First-principles data

According to r²SCAN, monoclinic Ni₈CuAu (space group C2/m) has a Poisson's ratio νH in the Hill approximation of 0.321, a longitudinal wave velocity of the polycrystalline aggregate of 5.359 km s⁻¹, a shear sound speed (polycrystalline) of 2.750 km s⁻¹ and an elastic Debye temperature θD of 407.9 K.
According to PBEsol, cubic K₂NaIrH₆ (space group Fm-3m) has a Poisson's ratio νH in the Hill approximation of 0.233, a longitudinal wave velocity of the polycrystalline aggregate of 3.908 km s⁻¹, a shear sound speed (polycrystalline) of 2.305 km s⁻¹ and an elastic Debye temperature θD of 325.5 K.
At the PBEsol level, ScNi4Au (space group F-43m) shows a Poisson's ratio νH in the Hill approximation of 0.292, a longitudinal wave velocity of the polycrystalline aggregate of 5.442 km s⁻¹, a shear sound speed (polycrystalline) of 2.951 km s⁻¹ and an elastic Debye temperature θD of 420.5 K.
According to PBEsol, orthorhombic ordered Cs₀.₅Li₀.₅Br (space group Immm) (remark: doubtful) has a Poisson's ratio νH in the Hill approximation of 0.312, a shear sound speed (polycrystalline) of 1.353 km s⁻¹ and an elastic Debye temperature θD of 140.5 K.
At the PBEsol level, L12 VPd₃ shows a Poisson's ratio νH in the Hill approximation of 0.300.
According to PBEsol, cubic ordered AmAs₀.₂₅P₀.₇₅ (space group Pm-3m) has a Poisson's ratio νH in the Hill approximation of 0.244, a longitudinal wave velocity of the polycrystalline aggregate of 3.789 km s⁻¹, a shear sound speed (polycrystalline) of 2.204 km s⁻¹ and an elastic Debye temperature θD of 256.3 K.
At the PBEsol level, antifluorite K₂IrBr₆ shows a Poisson's ratio νH in the Hill approximation of 0.360.
According to r²SCAN, tetragonal TiVIn (space group I4mm) has a Poisson's ratio νH in the Hill approximation of 0.234, a longitudinal wave velocity of the polycrystalline aggregate of 5.550 km s⁻¹, a shear sound speed (polycrystalline) of 3.272 km s⁻¹ and an elastic Debye temperature θD of 415.3 K.
At the MACE-MPA-0 (machine-learned potential) level, cubic CaCu₃Si₄O₁₂ (space group Im-3) shows a Poisson's ratio νH in the Hill approximation of 0.243, a longitudinal wave velocity of the polycrystalline aggregate of 9.434 km s⁻¹, a shear sound speed (polycrystalline) of 5.496 km s⁻¹ and an elastic Debye temperature θD of 881.0 K.
At the PBEsol level, cubic Ra₂YMoO₆ (space group Fm-3m) shows a Poisson's ratio νH in the Hill approximation of 0.268, a longitudinal wave velocity of the polycrystalline aggregate of 5.622 km s⁻¹, a shear sound speed (polycrystalline) of 3.165 km s⁻¹ and an elastic Debye temperature θD of 426.1 K.
At the LDA level, rhombohedral In₂CrAlO₆ (space group R3) shows a Poisson's ratio νH in the Hill approximation of 0.290, a longitudinal wave velocity of the polycrystalline aggregate of 7.073 km s⁻¹, a shear sound speed (polycrystalline) of 3.843 km s⁻¹ and an elastic Debye temperature θD of 588.6 K.
At the PBEsol level, orthorhombic Ni₃PdAu₂Zn₂ (space group Fmmm) shows a Poisson's ratio νH in the Hill approximation of 0.349, a longitudinal wave velocity of the polycrystalline aggregate of 4.559 km s⁻¹, a shear sound speed (polycrystalline) of 2.194 km s⁻¹ and an elastic Debye temperature θD of 310.3 K.
According to r²SCAN, triclinic Cs₄IrS₃O (space group P1) (remark: not the ground state) has a Poisson's ratio νH in the Hill approximation of 0.318, a longitudinal wave velocity of the polycrystalline aggregate of 2.398 km s⁻¹, a shear sound speed (polycrystalline) of 1.238 km s⁻¹ and an elastic Debye temperature θD of 129.1 K.
According to HSE06, cubic Lu₄C₃ (space group I-43d) has a Poisson's ratio νH in the Hill approximation of 0.290, a longitudinal wave velocity of the polycrystalline aggregate of 3.834 km s⁻¹, a shear sound speed (polycrystalline) of 2.084 km s⁻¹ and an elastic Debye temperature θD of 275.1 K.
At the PBEsol level, tetragonal ordered Li₂S₀.₅Se₀.₅ (space group P4/mmm) (remark: doubtful) shows a Poisson's ratio νH in the Hill approximation of 0.198.
At the PBEsol level, MnPt4Zn3 (space group Pmmm) shows a Poisson's ratio νH in the Hill approximation of 0.332, a longitudinal wave velocity of the polycrystalline aggregate of 4.456 km s⁻¹, a shear sound speed (polycrystalline) of 2.236 km s⁻¹ and an elastic Debye temperature θD of 309.4 K.